{"formula": "beta-Si3N4", "case": "point defect Fe_Si, charge +1, spin 5/2, about Cs symmetry, nucleus: N with 2 Si at 1.70 to 1.72 Å and 1 Fe at 1.84 Å, 1.84 Å from the atom with the most spin, mean of 2 alike", "xc": "r2SCAN on HSE06 geometries", "remark": "a state with opposed spins is lower; not HSE06's ground state; in a test radical the isotropic part was over 25% off the all-electron value", "isotropic hyperfine parameter A_iso of ¹⁴N [MHz]": 4.11, "nitrogen-14 anisotropic hyperfine parameter (A∥ − a)/2 [MHz]": 1.18}
{"formula": "wurtzite GaN", "sg": "P63mc", "case": "As on N's site next to a vacancy of Ga, charge -2, spin 1/2, about Cs symmetry, nucleus: N with 3 Ga at 1.87 to 1.88 Å, 2.77 Å from the atom with the most spin, mean of 3 alike", "xc": "PBEsol on HSE06 geometries", "isotropic hyperfine parameter A_iso of ¹⁴N [MHz]": 18.1, "nitrogen-14 anisotropic hyperfine parameter (A∥ − a)/2 [MHz]": 5.68, "¹⁴N NQCC [MHz]": -1.50, "site spin magnetisation (Voronoi-cell integration) [electrons]": 0.122}
{"formula": "wurtzite AlN", "sg": "P63mc", "case": "Ge on N's site, charge +1, spin 1, about Cs symmetry, nucleus: N with 4 Al at 1.87 to 1.91 Å, 3.14 Å from the atom with the most spin, mean of 2 alike", "xc": "PBEsol on HSE06 geometries", "isotropic hyperfine parameter A_iso of ¹⁴N [MHz]": 5.37, "nitrogen-14 anisotropic hyperfine parameter (A∥ − a)/2 [MHz]": 2.12, "¹⁴N NQCC [MHz]": 0.26, "site spin magnetisation (Voronoi-cell integration) [electrons]": 0.082}